Computed values

## Ta₃Nb₃C₄P₂ (#155)
PET-OMat-S (machine-learned potential) results
max. Γ phonon freq. (computed cell): 687.1 cm-1

## TiVSi₄ (#38), (010) surface, 5.2 Å slab
r2SCAN results
WF: 4.6 eV

## rock-salt TaC (Fm-3m), (001) surface, 4.5 Å film
RPBE results
D(E) averaged from about 0.2 eV below to about 0.2 eV above E_F: 0.358 states/eV per atom

## HfVSi₄ (#38), (010) surface, 5.3 Å slab
PBE results
specific surface energy: 1.8 J/m^2